With DFT (r2SCAN), we obtain for zeta-V2O5 (evaluated at temperature T = 600 K) a median phonon group velocity (heat-carrying modes, κ_max direction) of 2.8 km s⁻¹ and a τ_median of heat carriers along the axis of largest κ of 1.4 ps.

Calculations on SnSiF6 (space group Fm-3m, No. 225) with hybrid DFT (HSE06) yield a high-frequency dielectric constant of 2.08, an index of refraction (n) of 1.44, an optical birefringence of 0.000, a sub-bandgap reflectance of 0.033 and an electronic contribution to the polarizability of 8.70 Å³ per formula unit.

Calculations on NaHSeO4 (space group P21/c) with DFT (r2SCAN) yield an rms atomic displacement of sodium per Cartesian direction at 0 K of 0.069 Å, an rms atomic displacement of hydrogen per Cartesian direction at 0 K of 0.132 Å, an rms atomic displacement of selenium per Cartesian direction at 0 K of 0.043 Å and an rms atomic displacement of oxygen per Cartesian direction at 0 K of 0.069 Å.

With r²SCAN + spin-orbit coupling, we obtain for electron transport in RhBO3 (space group R-3c, No. 167) (remark: The undoped crystal's own electrons and holes change the coefficient by 10 μV/K or more up to 10¹⁸ per cm³ at 900 K, and the second set's often at heavier doping and lower temperature too. Those values hang on the gap, and on giving electrons and holes the same relaxation time. r2SCAN usually makes a gap too narrow. HSE06 gives these bands a gap of 3.13 eV) a Seebeck coefficient α for a doping density of 1e+18/cm³ at 300 K of -697 μV K⁻¹, a Seebeck coefficient α for a doping density of 1e+19/cm³ at 300 K of -499 μV K⁻¹, a Seebeck coefficient α for a doping density of 1e+20/cm³ at 300 K of -306 μV K⁻¹ and a Seebeck coefficient α for a doping density of 1e+21/cm³ at 300 K of -147 μV K⁻¹.